Computed values

At the DFT (PBEsol) level, Sn₃Ba₂ (space group Immm, #71) shows a density of states within about 0.2 eV of the Fermi level of 0.566 states/eV per atom.
At the WC level, Zr₂SiGe (space group C2/m, #12) shows a density of states within about 0.2 eV of the Fermi level of 0.441 states/eV per atom and a mean Fermi velocity of 3.780 10⁵ m/s.
At the DFT-LDA level, WNi (space group Pmm2, #25) shows a density of states within about 0.2 eV of the Fermi level of 0.900 states/eV per atom.
According to PW91, epsilon-FeSi-type NiSi has a density of states within about 0.2 eV of the Fermi level of 0.331 states/eV per atom.
At the DFT (PBE) level, Ga₂RuSc (space group Fm3̄m, #225) shows a density of states within about 0.2 eV of the Fermi level of 0.442 states/eV per atom and a mean Fermi velocity of 5.225 10⁵ m/s.
According to DFT (PBE), PtWS₄ (space group P2/m, #10) has a density of states within about 0.2 eV of the Fermi level of 0.453 states/eV per atom.
At the r2SCAN meta-GGA level, NiHfGe₂Si₂ (space group C2, #5) (at 5 GPa) shows a density of states within about 0.2 eV of the Fermi level of 0.503 states/eV per atom.
At the r2SCAN meta-GGA level, TiCrN2 (space group P4/mmm) shows a density of states within about 0.2 eV of the Fermi level of 0.290 states/eV per atom, a mean Fermi velocity of 6.226 10⁵ m/s, a spin polarisation near the Fermi level of -21.80 % and a largest spin moment on one atom of 2.601 μB.
At the LAK level, Nb₂Ta₂CN₃ (space group I4/mmm, #139) (at 10 GPa) shows a density of states within about 0.2 eV of the Fermi level of 0.433 states/eV per atom.
According to r2SCAN meta-GGA, Nb₄CN₃ (space group Cmmm, #65) has a density of states within about 0.2 eV of the Fermi level of 0.371 states/eV per atom.
At the DFT (PBE) level, TlLa₃ (space group Pm3̄m, #221) (+1% biaxial strain parallel to (001)) shows a density of states within about 0.2 eV of the Fermi level of 1.293 states/eV per atom.
At the PBE+D3(BJ) level, TaSSe (space group P-6m2) (on the lattice of ReSSe) shows a density of states within about 0.2 eV of the Fermi level of 0.962 states/eV per atom.